Calculated properties

r2SCAN+U shifted to the HSE06 gap run on Li2UBr6 (C2/m) finished: n∞ = 1.85, high-frequency dielectric constant ε∞ = 3.41, index of refraction n for 589 nm light = 1.90, birefringence Δn at long wavelengths = 0.052, birefringence at 589 nm = 0.061, νd = 23
r2SCAN shifted to the HSE06 gap run on TlBaIO6 (P-31c) finished: n∞ = 1.87, high-frequency dielectric constant ε∞ = 3.48, index of refraction n for 589 nm light = 1.91, birefringence Δn at long wavelengths = 0.074, birefringence at 589 nm = 0.083, νd = 28